Computed values

- wurtzite AlN in P6_3mc, No. 186, Mg–Be defect pair (MgAl–BeAl), charge -1, spin 1/2, about Cs symmetry, nucleus: N with 1 Be at 1.85 Å and 3 Al at 1.87 to 1.88 Å, 2.77 Å from the atom with the most spin: r2SCAN on HSE06 geometries (remark: in a test radical the isotropic part was over 25% off the all-electron value) ¹⁴N isotropic hyperfine coupling constant 15.9 MHz, ¹⁴N dipolar HFCC A_dip (A∥ = A_iso + 2A_dip) 7.20 MHz